Simulation summary

The (010) surface of ordered PbS0.6Se0.4 in Immm, #71 (9.2 Å thick) was studied in DFT-r2SCAN, where its calculated Eg (direct) equals 1.183 eV.
Within DFT-PBE, the (010) surface of Bi1 Sb3 Se2 Te4 in Cm, #8 (6.3 Å thick) is found to have an ionization potential (IP) of 4.9 eV.
Within vdW-DF-C09, Zn substituting for Ga in Ga1 In1 O3 in R-3, #148 (1 in every 8 substituted) is found to have a total spin magnetic moment of the cell of 1 μB and a maximum local spin moment of 0.114 μB.
hafnium orthosilicate in Pmn21, #31 was studied in DFT-PBEsol, where its lattice parameter a equals 2.980 angstrom, its b equals 9.139 angstrom and its length of lattice vector c equals 4.457 angstrom.
The (110) surface of O4 Rh1 Ta1 in I41md, #109 (9.5 Å thick) was studied in DFT-r2SCAN, where its ionization potential (IP) equals 6.8 eV.
Within DFT-PBE, the (110) surface of L10 PdNi (11.3 Å thick) is found to have a magnetization M of 0.6 μB/atom.
Within DFT (LDA), a two-dimensional crystal of ordered W0.75Mo0.25S2 in Cm, #8 (2L) is found to have an average electron effective mass of 0.65 mₑ.
Within DFT-PBEsol, Ir substituting for Pt (next to 4 Co and 8 Cu) in Co3 Cu3 Pt2 in P4mm, #99 (with 12.5% iridium) is found to have a DOS near EF (about ±0.4 eV) of 0.902 states/eV per atom, a spin polarization near the Fermi level of -48.80 %, a total spin magnetic moment of the cell of 23.74 μB and a maximum local spin moment of 1.739 μB.
Sn substituting for As in lithium hexafluoroarsenate in R-3, #148 (1 in every 4 substituted) was studied in PET-OMat-S (machine-learned potential) (remark: doubtful: it relaxed to a cell whose proportions differ from the given one's by over 8%), where its substitution energy E_sub equals 1.1 eV.
The (0001) surface of β-Ge3N4 in P63/m (4.6 Å film) was studied in HSE06@PBE, where its calculated electronic band gap equals 1.4 eV.
A two-dimensional crystal of Br2 Cd1 Cl4 Ge1 was studied in DFT-PBEsol, where its ionization potential (IP) equals 7.3 eV.
Cd1 Nb1 O7 V1 Zn1 in P1, #1 was studied in DFT-r2SCAN (remark: doubtful: it includes the strain energy of another functional's geometry), where its formation energy from the elements equals -2.2 eV per atom.